Computed values

r²SCAN gives MgAl3 in Cmmm a density of electronic states g(E) within roughly 0.4 eV on either side of the Fermi level of 0.326 states/eV per atom.

PBE gives the GaSe(11-20) surface in P63/mmc (5.7 Å thick film) a density of electronic states g(E) within roughly 0.4 eV on either side of the Fermi level of 0.310 states/eV per atom.

PBEsol predicts that a neutral H interstitial (H_i) in Au2Cu in P-3m1 (supercell size: 27 atoms) has a density of electronic states g(E) within roughly 0.4 eV on either side of the Fermi level of 0.282 states/eV per atom.

LDA predicts that Sn substituting for Si (next to 4 Si and 4 Zr) in ZrSi2 in Cmcm (under +1.2% of biaxial strain in the (001) plane, 1 in 20) has a density of electronic states g(E) within roughly 0.4 eV on either side of the Fermi level of 0.260 states/eV per atom.

r²SCAN gives a neutral vacant Hf site (Va_Hf) (14-fold site) in Hf2Mn in Fd-3m (supercell size: 24 atoms) a density of electronic states g(E) within roughly 0.4 eV on either side of the Fermi level of 0.912 states/eV per atom, a spin polarization near EF of -33.43 %, a total spin moment per cell of 9.673 μB and a maximum local spin moment of 2.592 μB.

r²SCAN predicts that a Sn dopant on a Sb site (Sn_Sb) in CuPt-ordered InAs0.5Sb0.5 (substituted fraction x = 1/7) has a density of electronic states g(E) within roughly 0.4 eV on either side of the Fermi level of 0.135 states/eV per atom.

PBEsol gives a Si dopant on an Al site (Si_Al) in RuCuAl4 in I422 (substituted fraction x = 1/16) a density of electronic states g(E) within roughly 0.4 eV on either side of the Fermi level of 0.474 states/eV per atom.

optB86b-vdW predicts that NaLi6Sc in R-3m has a density of electronic states g(E) within roughly 0.4 eV on either side of the Fermi level of 0.832 states/eV per atom.

PBE predicts that an As dopant on a Bi site (As_Bi) in PdBi in P63/mmc (substituted fraction x = 1/16) has a density of electronic states g(E) within roughly 0.4 eV on either side of the Fermi level of 0.512 states/eV per atom.

optB88-vdW predicts that HfNbSnS6 in P3m1 has a density of electronic states g(E) within roughly 0.4 eV on either side of the Fermi level of 0.248 states/eV per atom.

PBEsol gives a neutral vacant Pt site (Va_Pt) in Ti2PtNiSi2 in Pmn21 (supercell size: 24 atoms) a density of electronic states g(E) within roughly 0.4 eV on either side of the Fermi level of 0.587 states/eV per atom.

PBEsol predicts that ordered TiNiGe0.5Si0.5 in Pmn21 has a density of electronic states g(E) within roughly 0.4 eV on either side of the Fermi level of 0.566 states/eV per atom.

PBEsol predicts that Li substituting for Ag in AgO in P42/mmc (12.5% Li) (remark: doubtful: the average over energy may be far from the value at the Fermi level itself, and can even change the other way) has a density of electronic states g(E) within roughly 0.4 eV on either side of the Fermi level of 0.443 states/eV per atom.

PBEsol predicts that a neutral vacant P site (Va_P) in WP in I41md (supercell size: 36 atoms) has a density of electronic states g(E) within roughly 0.4 eV on either side of the Fermi level of 0.499 states/eV per atom.

PBE+D3 gives In3NAsSb in P3m1 a density of electronic states g(E) within roughly 0.4 eV on either side of the Fermi level of 0.190 states/eV per atom.

PBE+D3(BJ) gives ordered NbW0.5Mo0.5S4 in Pmm2 (remark: doubtful) a density of electronic states g(E) within roughly 0.4 eV on either side of the Fermi level of 0.441 states/eV per atom.